Simulation summary

RPA@r2SCAN run on Co₂AlSiGe (Cm) finished: alloy formation enthalpy from the P3̄m1 parent compounds Co₂AlSi₂ and Co₂AlGe₂ = 4.368 meV atom⁻¹